DFT results

Compound, Symmetry, Functional, Result
W3Be4C5, P-6m2, DFT (r2SCAN), "T_vis (daylight, 10 nm thick film) 35 %; negative of the ratio of the real to the imaginary part of the permittivity at 633 nm 0.00; spectral reflectance at 633 nm 40 %; polarization contrast in reflectance at 633 nm 6 points"
stannite Cu2ZnGeTe4, -, r²SCAN+rVV10, "T_vis (daylight, 10 nm thick film) 51 %; negative of the ratio of the real to the imaginary part of the permittivity at 633 nm 0.00; spectral reflectance at 633 nm 29 %; polarization contrast in reflectance at 633 nm 0 points"
KSr3Ta4O12, P-6m2, DFT (r2SCAN), "T_vis (daylight, 10 nm thick film) 81 %; negative of the ratio of the real to the imaginary part of the permittivity at 633 nm 0.00; spectral reflectance at 633 nm 13 %; polarization contrast in reflectance at 633 nm 19 points; average interband ε_2 from 800 to 2500 nm 4.5; average 700–1350 nm optical absorption per particle volume for a small spherical nanoparticle in water 8.9 μm² per μm³"
Bi4SeS2, R-3m, r²SCAN+rVV10, "T_vis (daylight, 10 nm thick film) 26 %; negative of the ratio of the real to the imaginary part of the permittivity at 633 nm 0.00; spectral reflectance at 633 nm 42 %; polarization contrast in reflectance at 633 nm 3 points; average interband ε_2 from 800 to 2500 nm 20.4; average 700–1350 nm optical absorption per particle volume for a small spherical nanoparticle in water 4.5 μm² per μm³"
LiZrTe2, P-3m1, r²SCAN+D4, "T_vis (daylight, 10 nm thick film) 68 %; width of the energy window where the principal components of Re ε differ in sign 0.30 eV; chroma 13; CIELAB L* 57; redness (a*) 12; CIE b* 6"
Ca5Ir3O12, P-62m, DFT (r2SCAN), "T_vis (daylight, 10 nm thick film) 76 %; negative of the ratio of the real to the imaginary part of the permittivity at 633 nm 0.00; spectral reflectance at 633 nm 19 %; polarization contrast in reflectance at 633 nm 3 points; average interband ε_2 from 800 to 2500 nm 1.1; average 700–1350 nm optical absorption per particle volume for a small spherical nanoparticle in water 2.0 μm² per μm³"
LaNiO2, P4/mmm, DFT (r2SCAN), "T_vis (daylight, 10 nm thick film) 66 %; negative of the ratio of the real to the imaginary part of the permittivity at 633 nm 0.00; spectral reflectance at 633 nm 23 %; polarization contrast in reflectance at 633 nm 2 points; average interband ε_2 from 800 to 2500 nm 4.7; average 700–1350 nm optical absorption per particle volume for a small spherical nanoparticle in water 5.7 μm² per μm³"
LiSnSb, P4/nmm, DFT (r2SCAN), "T_vis (daylight, 10 nm thick film) 17 %; negative of the ratio of the real to the imaginary part of the permittivity at 300 nm 0.63; spectral reflectance at 300 nm 49 %; polarization contrast in reflectance at 300 nm 7 points"
Cr2C, Pnnm, DFT (r2SCAN), "T_vis (daylight, 10 nm thick film) 22 %; negative of the ratio of the real to the imaginary part of the permittivity at 633 nm 0.11; spectral reflectance at 633 nm 61 %; polarization contrast in reflectance at 633 nm 13 points; average interband ε_2 from 800 to 2500 nm 37.4; average 700–1350 nm optical absorption per particle volume for a small spherical nanoparticle in water 3.3 μm² per μm³"
tsumoite (BiTe), -, r²SCAN+rVV10, "T_vis (daylight, 10 nm thick film) 6 %; negative of the ratio of the real to the imaginary part of the permittivity at 633 nm 0.00; spectral reflectance at 633 nm 66 %; polarization contrast in reflectance at 633 nm 6 points; average interband ε_2 from 800 to 2500 nm 21.9; average 700–1350 nm optical absorption per particle volume for a small spherical nanoparticle in water 1.7 μm² per μm³"
Ba4InO, Cmcm, DFT (r2SCAN), "T_vis (daylight, 10 nm thick film) 43 %; negative of the ratio of the real to the imaginary part of the permittivity at 633 nm 0.08; spectral reflectance at 633 nm 45 %; polarization contrast in reflectance at 633 nm 3 points; average interband ε_2 from 800 to 2500 nm 22.1; average 700–1350 nm optical absorption per particle volume for a small spherical nanoparticle in water 7.5 μm² per μm³"
WO2, Pbcn, r²SCAN+rVV10, "T_vis (daylight, 10 nm thick film) 58 %; negative of the ratio of the real to the imaginary part of the permittivity at 1550 nm 0.00; spectral reflectance at 1550 nm 48 %; polarization contrast in reflectance at 1550 nm 30 points"